We ran r2SCAN meta-GGA on trigonal Pb2CaS3 in P-3m1, trigonal and found that its lowest optical phonon at the zone centre (negative if imaginary) is 43.13 cm⁻¹, its mean lattice thermal conductivity at 300 K is 1.555 W/(m K), its lattice thermal conductivity across the c axis at 300 K is 1.574 W/(m K), its lattice thermal conductivity along the c axis at 300 K is 1.517 W/(m K) and its mean lattice thermal conductivity at 300 K with a single isotope of each element is 1.558 W/(m K).
We ran HSE06 hybrid DFT on orthorhombic TiCrRu5Ir in Amm2, orthorhombic (at a pressure of 16 GPa) and found that its lowest optical phonon at the zone centre (negative if imaginary) is 109.8 cm⁻¹.
When rhombohedral Pd4Ag in R-3m, rhombohedral is calculated with PET-OMat-S (machine-learned potential), the lowest optical phonon at the zone centre (negative if imaginary) is 47.26 cm⁻¹.
When CrB4 in Immm (-0.8% uniaxial strain along [100]) is calculated with MACE-MPA-0 (machine-learned potential), the lowest optical phonon at the zone centre (negative if imaginary) is 371.3 cm⁻¹.
When tetragonal ordered ZnS0.4Te0.6 in I-4m2, tetragonal is calculated with WC, the lowest optical phonon at the zone centre (negative if imaginary) is 36.33 cm⁻¹.
When tetragonal ordered Ba0.5Sr0.5W0.5Mo0.5O4 in I-4, tetragonal is calculated with BEEF-vdW, the lowest optical phonon at the zone centre (negative if imaginary) is 77.36 cm⁻¹.
We ran r2SCAN meta-GGA on tetragonal ordered ZrSiTe0.5Se0.5 in P4mm, tetragonal (biaxially strained by -2% in the (110) plane) and found that its lowest optical phonon at the zone centre (negative if imaginary) is 87.26 cm⁻¹.
When triclinic YCuMo2O8 in P-1, triclinic is calculated with DFT (PBEsol), the lowest optical phonon at the zone centre (negative if imaginary) is -43.05 cm⁻¹.
We ran PET-OMat-S (machine-learned potential) on orthorhombic ordered Hf0.5Ti0.5Ge2 in Amm2, orthorhombic (biaxially strained by -2.4% in the (001) plane) and found that its lowest optical phonon at the zone centre (negative if imaginary) is 89.02 cm⁻¹.
We ran HSE06 hybrid DFT on hexagonal CaRh3Ga2 in P6/mmm, hexagonal and found that its lowest optical phonon at the zone centre (negative if imaginary) is 45.52 cm⁻¹.
We ran HSE06 hybrid DFT on tetragonal LaPdAs in I41md, tetragonal and found that its lowest optical phonon at the zone centre (negative if imaginary) is 43.57 cm⁻¹.
We ran PET-OMat-S (machine-learned potential) on IrCo2Al3 in Cmmm and found that its lowest optical phonon at the zone centre (negative if imaginary) is 123.7 cm⁻¹.